DFT results

[HSE06+D3] triclinic H16Na2O12S (space group P-1, no. 2): computed bandgap energy = 7.22 eV
[PET-OMat-S (machine-learned potential)] Mn3FeCo4 (space group Pmmm): K_0 = 156 GPa
[r2SCAN+rVV10] SrSnZr2O6 (space group R3), at 4 GPa: computed E_g^dir = 3.325 eV
[DD-PBE0] BaGe3O4 (space group P-62c), on the lattice of BaSn3O4: computed E_g^dir = 3.755 eV